{"formula": "β-Si3N4", "case": "Si_N–V_N center, +2 charge state, on two nitrogen sites, one coordinated by 3 Si at 1.73 to 1.74 Å and the other by 3 Si at 1.73 Å", "xc": "r2SCAN", "remark": "such values missed their lab check; the frozen core may make Si's shifts 10 to 20% too large", "initial-state Si 2p binding-energy shift from the perfect crystal (one atom 1.3 Å from the defect's centre) [eV]": -1.47, "initial-state Si 2p binding-energy shift from the perfect crystal (one atom 1.4 Å from the defect's centre) [eV]": 0.55, "initial-state Si 2p binding-energy shift from the perfect crystal (one atom 1.9 Å from the defect's centre) [eV]": 1.37, "initial-state Si 2p binding-energy shift from the perfect crystal (one atom 2.8 Å from the defect's centre) [eV]": 0.18, "initial-state Si 2p binding-energy shift from the perfect crystal (one atom 3.0 Å from the defect's centre) [eV]": 1.31, "initial-state Si 2p binding-energy shift from the perfect crystal (one atom 3.3 Å from the defect's centre) [eV]": 0.20}
{"formula": "hydroxylated m-ZrO2(-111) with 4.5 bridging OH/nm²", "case": "reaction RuCp2 → Ru(C5H5)* + C5H5* (RuCp2 = bis(cyclopentadienyl)ruthenium), 1.33 nm² surface unit cell, gas-phase pressure of 10 Pa", "xc": "transition-state theory on HSE06-D3(BJ)//r²SCAN+rVV10", "remark": "r2SCAN+rVV10 missed its lab check on sticking probabilities; the saddle may be that of another motion; with estimated vibrations", "log10 of the rate constant of the reaction from the adsorbed state in s⁻¹ (250 °C)": -8.4}
{"formula": "amorphous HfO2 with 6.7 OH per nm²", "case": "reaction [C4H9O3P]H* + Ru(EtCp)2 → [C4H9O3P]Ru(EtCp)* + EtCpH (Ru(EtCp)2 = bis(ethylcyclopentadienyl)ruthenium) at a full inhibitor layer of butylphosphonic acid (bound by BuPO3H2 + OH* → PC4H10O3* + H2O; 3.3 per nm²), less one molecule per cell,, 1.19 nm² cell, gas at 10 Pa", "xc": "transition-state theory on HSE06-D3(BJ)//r²SCAN+rVV10", "remark": "not checked against measurements; from a constrained structure, not a true saddle; one patch of a glass that a learned potential made; with estimated vibrations", "log10 of the net rate per site in s⁻¹, ignoring competing reactions (150 °C)": -25.5, "log10 of the net rate per site in s⁻¹, ignoring competing reactions (250 °C)": -19.3, "log10 of the net rate per site in s⁻¹, ignoring competing reactions (350 °C)": -16.5}
{"formula": "SiC", "sg": "F-43m", "case": "under (111)[11-2] shear, all other stress components relaxed", "xc": "PBEsol", "true shear stress (at 42% shear strain) [GPa]": 26.3, "true shear stress (at 45.5% shear strain) [GPa]": 26.1, "true shear stress (at 49% shear strain) [GPa]": 24.7}
{"formula": "amorphous InGaZnO4 with a low mass density of 5.53 g cm⁻³", "case": "Ga atom (bonded to 4 O; 2.23 Å from the defect) at interstitial H (charge -1; as a hydroxyl; nearest metals Ga at 2.2 Å, Zn at 2.4 Å, In at 2.7 Å, Ga at 2.8 Å and Zn at 2.9 Å)", "xc": "r2SCAN", "remark": "such values missed their lab check; a learned potential made the glass; metals trap two of the electrons, and in HSE06 such forms are almost never as stable as charge +1; includes a lasting rearrangement of the glass; the sign means little, as η is near 1", "quadrupole coupling C_Q of ⁷¹Ga [MHz]": -15.3, "field-gradient asymmetry η": 0.95}
{"formula": "hydrolytic cleavage of the Si–F bond in Si(OH)3-F in liquid water", "case": "pure water, 3 explicit water molecules added, via the associative pathway", "xc": "PBE0-D3(BJ)/SMD//B3LYP-D4", "remark": "this method missed its lab check", "Gibbs energy of the reactant complex relative to the separated reactants (25 °C) [kJ/mol]": 1.9, "Gibbs energy of the first transition state relative to the separated reactants (Si-O forms and 2 H transfers, 25 °C) [kJ/mol]": 53.4, "Gibbs energy of the intermediate relative to the separated reactants (adduct, 25 °C) [kJ/mol]": 41.6, "Gibbs energy of the second transition state relative to the separated reactants (Si-F breaks, 25 °C) [kJ/mol]": 74.8, "Gibbs energy of the product complex relative to the separated reactants (25 °C) [kJ/mol]": 19.1}
{"formula": "Br atom elimination from SiFBr2 upon gas-phase electron capture to leave the SiFBr⁻ anion", "xc": "PBE0-D3(BJ)//ωB97X-D3(BJ)", "remark": "not checked against measurements", "thermochemical threshold energy at 0 K [eV]": 1.21}
{"formula": "O-atom loss on electron ionization of gaseous POCl (products: PCl⁺ + O + 2 e⁻)", "xc": "ωB97M-V//ωB97X-D3(BJ)", "remark": "not checked against measurements", "thermochemical threshold energy at 0 K [eV]": 15.65}
{"formula": "adsorbed SiCl on the (111) surface of rhodium", "case": "1.01 nm² surface supercell", "xc": "rev-vdW-DF2", "work function (1.0 per nm²) [eV]": 5.44, "mean Bader charge per adsorbate (1.0 per nm²) [e]": 0.79, "work function (3.0 per nm²) [eV]": 5.32, "mean Bader charge per adsorbate (3.0 per nm²) [e]": 0.81, "work function (4.0 per nm²) [eV]": 5.21, "mean Bader charge per adsorbate (4.0 per nm²) [e]": 0.82}
{"formula": "aqueous cleavage of the Si-Si bond of SiH(OH)-SiH2 in the ring SiH(OH)(SiH2)3 (a cluster model of amorphous silicon) by OH⁻", "case": "with 3 extra explicit water molecules and 1 M etchant, via an associative route", "xc": "ωB97M-V/C-PCM//B3LYP-D4", "remark": "this method missed its lab check; the change with temperature is unreliable", "log10 of the Eyring rate per bond in s⁻¹ (80 °C, 1 mol/L of etchant)": 5.8}
{"formula": "aqueous conversion of [Ag(SO4)(H2O)3]⁻ (distorted tetrahedral, singlet, ligand bound by 1 sulfuryl O) to [Ag(SO4)(H2O)2]⁻ (T-shaped, singlet, ligand bound by 1 sulfuryl O)", "case": "balanced by liquid water; ligand, in any protonation state: sulfate", "xc": "r²SCAN-D4/SMD//B3LYP-D4 with no outer waters", "remark": "not checked against measurements; a structure keeps a stray imaginary mode", "standard Gibbs energy change at 25 °C [kJ/mol]": 0.7}
{"formula": "amorphous TiO2 with 4.1 OH per nm²", "case": "reaction O-[C4H12NSi]* + MoO2Cl2 → O-MoOCl2(O[C4H12NSi])* at a full inhibitor layer of bis(dimethylamino)dimethylsilane (bound by SiMe2(NMe2)2 + H* → SiC4H12N* + C2H7N; 2.0 per nm²), 1.46 nm² cell, gas at 10 Pa", "xc": "transition-state theory on r²SCAN+rVV10", "remark": "not checked against measurements; one patch of a glass that a learned potential made; the product can fall back, so it assumes a further step that takes 1 s; with estimated vibrations", "log10 of the net rate per site in s⁻¹, ignoring competing reactions (250 °C)": -4.2, "log10 of the net rate per site in s⁻¹, ignoring competing reactions (400 °C)": -6.5, "log10 of the net rate per site in s⁻¹, ignoring competing reactions (550 °C)": -7.9}